Q: What does r²SCAN on HSE06 geometries give for substitutional C on the O site in MgO (space group Fm-3m) (charge +2, spin 1, about C2v symmetry, nucleus: Mg with 6 O at 2.02 to 2.38 Å, 3.18 Å from the atom with the most spin, mean of 2 alike) (remark: this charge is never the stable one)?
A: The ²⁵Mg nuclear quadrupole coupling constant is 6.84 MHz and the Voronoi atomic spin population ρ is 0.007 electrons.

Q: What does DFT-HSE06 give for a Mg–B defect pair (Mg_Si–B_Si) in quartz (SiO2) (space group P3_221) (charge 0, spin 1/2, about C1 symmetry, nucleus: Mg with 4 O at 1.82 to 2.25 Å, part of the defect, 2.12 Å from the atom with the most spin)?
A: The ²⁵Mg nuclear quadrupole coupling constant is -25.1 MHz, the quadrupolar asymmetry parameter η_Q is 0.25, the Voronoi atomic spin population ρ is -0.002 electrons, the s-orbital spin population in the atom's PAW sphere is -0.001 electrons and the l = 1 component of the spin population in the atom's PAW sphere is -0.001 electrons.

Task: estimate the PBEsol on HSE06 geometries result for a H–Mg defect pair (H_i–Mg_Al) in sapphire (Al2O3) (charge +1, spin 1/2, about C1 symmetry, nucleus: Mg with 6 O at 1.89 to 2.22 Å, part of the defect, 3.34 Å from the atom with the most spin) (remark: this charge is never the stable one).
Answer: ²⁵Mg nuclear quadrupole coupling constant 13.5 MHz and Voronoi atomic spin population ρ 0.000 electrons